{"compound": "hydroxylated α-Al₂O₃(0001) with 15.3 bridging OH per nm²", "system": "reaction O-H* + (O)2Ta(NMe2)3* → (O)3Ta(NMe2)2* + HNMe2 (later ligand exchange; following O-H* + Ta(NMe2)5 → O-Ta(NMe2)4* + HNMe2 and then O-H* + O-Ta(NMe2)4* → (O)2Ta(NMe2)3* + HNMe2; the grafted Ta is bonded to two O and one OH of the surface), lateral cell size 1.37 nm²", "method": "r2SCAN+rVV10", "remark": "so low a frequency is only rough", "imaginary wavenumber of the transition state (lower limit) [1/cm]": 164}
{"compound": "germanium (100) surface in the 2×1 reconstruction with one hydrogen atom at each end of every dimer", "system": "etch step (*Ge)2(*GeH)Ge(CH3) + HF(g) → (*Ge)2GeF(CH3) + *GeH2 (HF breaking the Ge-Ge dimer bond), 1.28 nm² slab model", "method": "r2SCAN+rVV10", "remark": "so low a frequency is only rough", "lower bound for the imaginary wavenumber at the transition state [1/cm]": 178}
{"compound": "α-cristobalite SiO₂(101) at a hydroxyl coverage of 4.9 nm⁻² (one OH per silanol Si)", "system": "reaction O-B(OEt)2* + H2O → O-B(OH)(OEt)* + EtOH (co-reactant's ligand exchange; following O-H* + B(OEt)3 → O-B(OEt)2* + EtOH; the grafted B is bonded to one O of the surface), lateral cell size 1.63 nm²", "method": "r2SCAN+rVV10", "imaginary wavenumber of the transition state (lower limit) [1/cm]": 702}
{"compound": "hydroxylated monoclinic HfO2(-111), with 2.3 terminal OH, 2.3 bridging OH and 2.3 H2O per nm²", "system": "reaction O-H* + WF6 → O-WF5* + HF (first ligand exchange), 1.31 nm² cell", "method": "r2SCAN+rVV10", "remark": "so low a frequency is only rough", "imaginary wavenumber of the transition state (lower limit) [1/cm]": 75}
{"compound": "anatase TiO₂(101) without adsorbates", "system": "reaction Sn(NMe2)4 → Sn(NMe2)3* + NMe2* (dissociative adsorption), lateral cell size 1.16 nm²", "method": "r2SCAN+rVV10", "remark": "crowded by its periodic images; so low a frequency is only rough", "imaginary wavenumber of the transition state (lower limit) [1/cm]": 34}
{"compound": "bare (10-10)-oriented AlN substrate", "system": "etch step *AlCl + Cl2(g) → *AlCl-Cl + Cl (on 1 Al), where Cl is shared with Al (Cl2 splitting its Cl-Cl bond; once the site has reacted with 1 Cl2), 0.93 nm² slab model", "method": "r2SCAN+rVV10", "remark": "the saddle covers only a later part of the step; so low a frequency is only rough", "lower bound for the imaginary wavenumber at the transition state [1/cm]": 63}
{"compound": "bare InP(110)", "system": "reaction Zn(C2H5)2(g) → ZnC2H5* + C2H5* (dissociative adsorption; ZnC2H5 goes to the P atom and C2H5 to the In atom) at two bonded surface atoms (bare In and bare P), lateral cell size 1.47 nm²", "method": "r2SCAN+rVV10", "remark": "so low a frequency is only rough", "imaginary wavenumber of the transition state (lower limit) [1/cm]": 74}
{"compound": "bare GaAs(110)", "system": "etch step (*As)2(*AsH)GaF → the surface without it + GaF(g) (GaF leaving; once the site has reacted with 1 HF), 1.35 nm² cell", "method": "r2SCAN+rVV10", "remark": "a structure isn't fully relaxed; it's only for a move to another site; the saddle may be that of another motion; so low a frequency is only rough", "lower bound for the imaginary wavenumber at the transition state [1/cm]": 124}
{"compound": "bare GaP(110)", "system": "reaction Bi(CH3)3(g) → Bi(CH3)2* + CH3* (dissociative adsorption; Bi(CH3)2 goes to the P atom and CH3 to the Ga atom) at two bonded surface atoms (bare Ga and bare P), lateral cell size 1.25 nm²", "method": "r2SCAN+rVV10", "remark": "so low a frequency is only rough", "imaginary wavenumber of the transition state (lower limit) [1/cm]": 80}
{"compound": "Si0.5Ge0.5(100), with OH on each dimer's Si and H on its Ge, on alternate sides of the row", "system": "etch step (*GeH)(*Si)2Si(OH) + HBr(g) → (*GeH)(*Si)2SiBr + H2O(g) (HBr replacing OH), at the Si that starts bonded to O at 1.66, Si at 2.35, Si at 2.36 and Ge at 2.47 Å, whose 1.66 Å bond breaks, 1.22 nm² cell", "method": "r2SCAN+rVV10", "remark": "one random arrangement of the alloy; so low a frequency is only rough", "lower bound for the imaginary wavenumber at the transition state [1/cm]": 77}